Calculated properties

[PBE] Ruddlesden–Popper Ba₃Zr₂O₇, neutral O vacancy defect (site 1 of 3), 24-atom cell, chemical potentials of the pure elements (remark: doubtful: it includes the strain energy of another functional's geometry): E_f = 6.41 eV